Simulation summary

Formula; Case; Functional; Remark; Result
clean tungsten (110) surface; "reaction [C4H9S]* + Hf(MeCp)2Me2 → Me* + [C4H9S]Hf(MeCp)2Me (Hf(MeCp)2Me2 = dimethylbis(methylcyclopentadienyl)hafnium) at a full inhibitor layer of butanethiol (bound by BuSH → C4H9S* + ½ H2; 6.1 per nm²), in-plane cell area 1.48 nm²"; rev-vdW-DF2//r²SCAN+rVV10; "not checked against measurements; a structure isn't fully relaxed; an inhibitor lifts off the surface, over an unknown barrier; from a constrained structure, not a true saddle"; "transition-state energy (relative to the separated reactants) 4.77 eV; activation barrier (from the adsorbed state) 5.20 eV"
amorphous WO3 with 4.1 OH/nm² (model of the native oxide on W); "reaction O-[C6H11]* + HfCl4 → O-HfCl3* + [C6H11]Cl at a full inhibitor layer of 3-hexyne (bound by hexyne + H* → C6H11*; 2.7 per nm²), less one molecule per cell,, in-plane cell area 1.46 nm²"; HSE06-D3(BJ)//r²SCAN+rVV10; "not checked against measurements; from a constrained structure, not a true saddle; its electronic state is in doubt; one patch of a glass that a learned potential made; other bonds change too"; "transition-state energy (relative to the separated reactants) 1.59 eV; activation barrier (from the adsorbed state) 2.52 eV"
clean ruthenium (0001) surface; "reaction HfCp(NMe2)3 → Hf(C5H5)(NMe2)2* + NMe2* (HfCp(NMe2)3 = (cyclopentadienyl)tris(dimethylamido)hafnium) at a full inhibitor layer of 1-octanethiol (bound by OctSH → C8H17S* + ½ H2; 5.7 per nm²), less one molecule per cell,, in-plane cell area 1.57 nm²"; rev-vdW-DF2//r²SCAN+rVV10; "not checked against measurements; from a constrained structure, not a true saddle; the inhibitors move aside, over an unknown barrier; the reference layer relaxed to a lower form"; "transition-state energy (relative to the separated reactants) 5.55 eV; activation barrier (from the adsorbed state) 6.08 eV; shift of the transition-state energy by the inhibitor (inhibited less uninhibited surface, each at its best site) 7.32 eV"
bare TiN(100); "reaction Ru(cymene)(chd) → Ru(cymene)* + chd* (Ru(cymene)(chd) = (1,3-cyclohexadiene)(p-cymene)ruthenium) at a full inhibitor layer of bis(dimethylamino)dimethylsilane (bound by SiMe2(NMe2)2 → SiC4H12N* + C2H6N*; 1.1 per nm²), less one molecule per cell,, 1.78 nm² cell"; rev-vdW-DF2//r²SCAN+rVV10; not checked against measurements; "transition-state energy (relative to the separated reactants) 0.14 eV; activation barrier (from the adsorbed state) 1.26 eV; reaction energy (from the separated reactants to the adsorbed products) -1.65 eV"
clean copper (111) surface; "reaction TiI4 → TiI3* + I* at a full inhibitor layer of aniline (bound by aniline → C6H6N* + ½ H2; 5.4 per nm²), in-plane cell area 1.48 nm²"; rev-vdW-DF2//r²SCAN+rVV10; "not checked against measurements; from a constrained structure, not a true saddle; its electronic state is in doubt"; "transition-state energy (relative to the separated reactants) 3.76 eV; activation barrier (from the adsorbed state) 4.21 eV; shift of the transition-state energy by the inhibitor (inhibited less uninhibited surface, each at its best site) 5.84 eV"
wurtzite CoO(0001) with 5.7 bridging OH per nm² (a model of native cobalt oxide); "reaction HfCl4 → HfCl3* + Cl* at a full inhibitor layer of butylphosphonic acid (bound by BuPO3H2 → PC4H10O3* + H*; 2.8 per nm²), in-plane cell area 1.40 nm²"; rev-vdW-DF2//r²SCAN+rVV10; "not checked against measurements; a higher saddle may lie on the way; from a constrained structure, not a true saddle; this method nearly closes the oxide's gap"; "transition-state energy (relative to the separated reactants) -0.82 eV; activation barrier (from the adsorbed state) 0.49 eV; shift of the transition-state energy by the inhibitor (inhibited less uninhibited surface, each at its best site) 1.52 eV"
amorphous Si3N4 with 4.3 NH2 and 4.3 NH per nm²; reaction N-H* + Cu(hfac)2 → N-Cu(hfac)* + Hhfac (Cu(hfac)2 = bis(hexafluoroacetylacetonato)copper), 2.33 nm² cell; optB88-vdW//r²SCAN+rVV10; "r2SCAN+rVV10 missed its lab check on barriers; an unconfirmed saddle; its edge-sharing tetrahedra may be unusually reactive; one patch of a glass that a learned potential made; the saddle may be that of another motion; the slab has a lower form"; transition-state energy (relative to the separated reactants) -0.72 eV
HfO2 (amorphous, 6.7 surface F per nm²); "reaction MoO2Cl2 → MoO2Cl* + Cl* at a full inhibitor layer of (dimethylamino)trimethylsilane (bound by SiMe3(NMe2) + F* → C2H6N* + SiC3H9F; 2.5 per nm²), less one molecule per cell,, in-plane cell area 1.19 nm²"; rev-vdW-DF2//r²SCAN+rVV10; "not checked against measurements; one patch of a glass that a learned potential made; the slab has a lower form"; "transition-state energy (relative to the separated reactants) -0.22 eV; activation barrier (from the adsorbed state) 0.85 eV; shift of the transition-state energy by the inhibitor (inhibited less uninhibited surface, each at its best site) 0.32 eV; reaction energy (from the separated reactants to the adsorbed products) -0.68 eV"
SiOCH model surface of methylated a-SiO2 (2.8 Si-CH3/nm², 1.4 OH/nm²); "reaction O-[C3H9Si]* + Si(OH)(OtBu)3 → O-Si(OtBu)3* + [C3H9Si]OH (Si(OH)(OtBu)3 = tris(tert-butoxy)(hydroxy)silane) at a full inhibitor layer of (dimethylamino)trimethylsilane (bound by SiMe3(NMe2) + H* → SiC3H9* + C2H7N; 0.7 per nm²), in-plane cell area 1.45 nm²"; optB88-vdW//r²SCAN+rVV10; "not checked against measurements; a higher saddle may lie on the way; from a constrained structure, not a true saddle; one patch of a glass that a learned potential made; the slab may have a lower form"; "transition-state energy (relative to the separated reactants) 2.11 eV; activation barrier (from the adsorbed state) 3.39 eV"
amorphous Al2O3 with 7.2×10¹⁴ OH/cm²; "reaction [C5H7O2]* + Mo(NMe2)4 → NMe2* + [C5H7O2]Mo(NMe2)3* (Mo(NMe2)4 = tetrakis(dimethylamido)molybdenum) at a full inhibitor layer of acetylacetone (enol) (bound by Hacac + OH* → C5H7O2* + H2O; 3.6 per nm²), in-plane cell area 1.11 nm²"; r²SCAN+rVV10; "not checked against measurements; from a constrained structure, not a true saddle; one patch of a glass that a learned potential made; the slab has a lower form; the top may be a constrained point on the way into the layer"; transition-state energy (relative to the separated reactants) 1.96 eV
a-MoO3 with 4.1 OH/nm² (Mo native oxide model); "reaction Hf(NMe2)4 → Hf(NMe2)3* + NMe2* (Hf(NMe2)4 = tetrakis(dimethylamido)hafnium) at a full inhibitor layer of 3-hexyne (bound by hexyne + H* → C6H11*; 2.7 per nm²), less one molecule per cell,, in-plane cell area 1.46 nm²"; r²SCAN+rVV10; "not checked against measurements; a surface atom is drawn up, over an unknown barrier; from a constrained structure, not a true saddle; one patch of a glass that a learned potential made"; "transition-state energy (relative to the separated reactants) -1.10 eV; shift of the transition-state energy by the inhibitor (inhibited less uninhibited surface, each at its best site) 0.16 eV"
hydroxylated monoclinic ZrO2(-111), with 4.5 bridging OH per nm²; reaction MoO2(acac)2 → MoO2(acac)* + acac* (MoO2(acac)2 = bis(acetylacetonato)dioxomolybdenum), 1.33 nm² cell; HSE06-D3(BJ)//r²SCAN+rVV10; "r2SCAN+rVV10 missed its lab check on barriers; a lower path may exist; the saddle may be that of another motion"; transition-state energy (relative to the separated reactants) -1.30 eV